Simulation summary

[optPBE-vdW] Cu3ScIn2O6 in C2/m: formation energy = -1.71 eV per atom
[PET-OMAD-S (machine-learned potential)] Y2RhGa3 intermetallic in P6_3/mmc: elastic constant C44 = 68.60 GPa, Poisson's ratio (Hill average) = 0.257, longitudinal speed of sound in a polycrystal = 4.730 km/s, transverse speed of sound in a polycrystal = 2.707 km/s, elastic Debye temperature = 340.9 K
[HSE12] Ag3Cu2 in P4/nmm, (101) surface, 11.2 Å film: work function = 4.11 eV
[PBEsol] Ti2TaCu6 intermetallic in P6/mmm, (10-10) facet, film 12.6 angstroms in thickness: surface energy = 2.46 J/m²
[vdW-DF] Na2TcI6 (sodium technetium iodide) in R-3, substitutional Cl impurity at the I site, substitution level 1/24: density of states within about 0.4 eV of the Fermi level = 0.836 states/eV per atom
[r²SCAN+D3(BJ)] alpha-Bi2SeO5 in Aem2, neutral Xe interstitial, 32-atom cell, from the pure elements: formation energy = 3.73 eV
[PBEsol] MnCr2TeO8 in Cmmm, neutral O vacancy (next to 2 Cr and 1 Mn), 24-site supercell (remark: not the ground state): mean outward shift of the defect site's first shell of neighbours = 0.128 Å, largest shift of a host atom = 0.174 Å
[r²SCAN] SrIn5 intermetallic in Cmmm: lattice constant a = 4.723 Å, lattice constant b = 13.78 Å, lattice constant c = 5.104 Å, density = 6.616 g/cm³, mean distance to the nearest neighbour = 3.206 Å, shortest distance between two atoms = 3.049 Å